Computed values

[r2SCAN, from the Fermi surface] Zr5Al3 (I4/mcm): mean plasma frequency = 2.25 eV
[r2SCAN, from the Fermi surface] CaNi2Al (P63/mmc): mean plasma frequency = 5.49 eV
[r2SCAN, from the Fermi surface] Fe4Al3 (I4/mmm): mean plasma frequency = 3.06 eV
[r2SCAN, from the Fermi surface] Fe2Co5Ni5 (C2/m): mean plasma frequency = 6.05 eV
[r2SCAN, from the Fermi surface] Co6Ga5Ge (Cmmm): mean plasma frequency = 4.24 eV
[r2SCAN, from the Fermi surface] Zr2InC MAX phase: mean plasma frequency = 3.83 eV
[r2SCAN, from the Fermi surface] Ca2Rh2Al (Immm): mean plasma frequency = 4.71 eV
[r2SCAN, from the Fermi surface] LuCoAl (Amm2): mean plasma frequency = 1.64 eV